| Compound | Case | Theory | Remark | Ga 2p3/2 BE (vs. E_vac of the adsorbate-free surface, one-point calibration to experiment) [eV] |
|---|---|---|---|---|
| bare β-Ga2O3(010) | surface Ga atom (bonded to 3 O, and to Cl of the adsorbate; 0.1 Å below the adsorbate-free surface's top heavy atom; one of 2 alike) beside the adsorbed product of the step TiCl4 → TiCl3* + Cl*, coverage 0.73 per nm² | PBEsol ΔSCF on r2SCAN+rVV10 geometries | its lab check passed, but had no case like this; the surface is metastable, as it has a lower form; its calibration, in a metal, may not carry over; the product may have lower forms | 1123.51 |
| GaN(10-10) (clean surface) | surface Ga atom (bonded to 3 N, and to Cl of the adsorbate; 0.1 Å below the adsorbate-free surface's top heavy atom; one of 2 alike) beside intact adsorbed TiCl4, coverage 1.01 per nm² | PBEsol ΔSCF on r2SCAN+rVV10 geometries | its lab check passed, but had no case like this; partly dissociated, with a bond stretched by over 18%; its calibration, in a metal, may not carry over | 1122.39 |